Within r2SCAN+rVV10, against HSE06's band edges, Ca on Lu's site in Lu3RhO6 (R-3) is found to have a defect acceptor level above the valence band edge of 0.93 eV and an energy separation between the deepest defect level and the nearest band edge of 0.93 eV.